Calculated properties

At the SevenNet-l3i5 (machine-learned potential) level, La2PTe (space group R-3m) shows an isotropic shear modulus μ (Hill approximation) of 29.77 GPa, a Young's modulus (Voigt–Reuss–Hill average) of 76.63 GPa, an elastic stiffness constant C11 of 97.05 GPa, an elastic stiffness constant C12 of 34.67 GPa, an elastic stiffness constant C13 of 46.84 GPa and an elastic stiffness constant C33 of 89.05 GPa.
At the MACE-MPA-0 (machine-learned potential) level, ordered Ta0.5Nb0.5VN2 (space group Pmm2) shows an isotropic shear modulus μ (Hill approximation) of 123.7 GPa, a Young's modulus (Voigt–Reuss–Hill average) of 328.8 GPa, a Poisson's ratio (Hill) of 0.329, a polycrystalline longitudinal elastic wave velocity vl of 7.355 km/s, a speed of sound (shear waves, polycrystal) of 3.710 km/s and a Debye temperature ΘD from the average sound velocity of 575.3 K.
At the PBEsol level, In4PAsSb2 (space group R3m) shows an isotropic shear modulus μ (Hill approximation) of 22.59 GPa, a Young's modulus (Voigt–Reuss–Hill average) of 58.85 GPa, an elastic stiffness constant C11 of 82.81 GPa, an elastic stiffness constant C12 of 35.45 GPa, an elastic stiffness constant C13 of 29.32 GPa and an elastic stiffness constant C33 of 93.08 GPa.
According to MACE-MPA-0+D3(BJ) (machine-learned potential), Rb2Se2Zn (space group Ibam) has an isotropic shear modulus μ (Hill approximation) of 7.09 GPa, a Young's modulus (Voigt–Reuss–Hill average) of 19.28 GPa, a highest zone-center phonon frequency of the computed cell of 212.1 cm-1, a Poisson's ratio (Hill) of 0.359, a polycrystalline longitudinal elastic wave velocity vl of 2.779 km/s and a speed of sound (shear waves, polycrystal) of 1.302 km/s.
At the HSE06 level, TiGeTe (space group P4/nmm) shows an isotropic shear modulus μ (Hill approximation) of 73.53 GPa, a Young's modulus (Voigt–Reuss–Hill average) of 177.7 GPa, an elastic stiffness constant C11 of 191.1 GPa, an elastic stiffness constant C12 of 72.80 GPa, an elastic stiffness constant C13 of 51.21 GPa and an elastic stiffness constant C33 of 183.6 GPa.
At the PBEsol level, AlInNb2O8 (space group P2) shows an isotropic shear modulus μ (Hill approximation) of 71.29 GPa, a Young's modulus (Voigt–Reuss–Hill average) of 190.7 GPa, a highest zone-center phonon frequency of the computed cell of 804.4 cm-1, an InNbO4–AlNbO4 mixing energy (P2/c endmembers as reference) of 27.22 meV per atom, a Poisson's ratio (Hill) of 0.338 and a polycrystalline longitudinal elastic wave velocity vl of 7.139 km/s.
At the MACE-MPA-0 (machine-learned potential) level, Co4CuNi4Ru (space group P2/m) shows an isotropic shear modulus μ (Hill approximation) of 94.83 GPa, a Young's modulus (Voigt–Reuss–Hill average) of 246.1 GPa, a highest zone-center phonon frequency of the computed cell of 303.2 cm-1, a RuCo2Ni2–CuCo2Ni2 mixing energy (R-3m endmembers as reference) of 28.77 meV per atom, a Poisson's ratio (Hill) of 0.297 and a polycrystalline longitudinal elastic wave velocity vl of 5.972 km/s.
At the PET-MAD-S 1.6 (machine-learned potential) level, AlCuNbRh (space group P4mm) shows an isotropic shear modulus μ (Hill approximation) of 75.73 GPa, a Young's modulus (Voigt–Reuss–Hill average) of 197.4 GPa, an elastic stiffness constant C11 of 272.8 GPa, an elastic stiffness constant C12 of 96.92 GPa, an elastic stiffness constant C13 of 136.2 GPa and an elastic stiffness constant C33 of 220.9 GPa.